Computed values

Compound, Symmetry, Case, Theory, Remark, Cell spin magnetic moment [μB], Largest on-site spin moment [μB]
CsRbAg2HfSe4, "P2, #3", "neutral Hf vacancy (VHf), supercell of 36 atoms", LDA, "doubtful: the moment doesn't fit the electron count, so bands are partly filled on this k-mesh", 1.5, 0.212
Sr4N2BrI, R-3m, "neutral Sr vacancy (site 2 of 2), 32-atom cell", BEEF-vdW, -, 1.998, 0.400
K5F4Cl, R-3m, "neutral K vacancy (site 2 of 3), 40-atom cell", r2SCAN+rVV10, -, 1, 0.283
K2CdSnS4, "C2, #5", "S-site I (IS) (site 2 of 2), with 4.17% iodine", r2SCAN, -, 1, 0.192